InGaAl2N4 (space group Cm), neutral Ga vacancy (site 2 of 2), 32-atom cell, from the pure elements by MACE-MPA-0 (machine-learned potential) -> E_f 6.85 eV